MEAM (force field) predicts that 6H-SiC in P63mc has an energy difference ΔE with respect to the R3m phase of -0.70 meV/atom.